First-principles data

| crystal | space group | method | average volume per atom [Å3/atom] |
|---|---|---|---|
| RhAs4 | I222 | r2SCAN+rVV10 | 20.4 |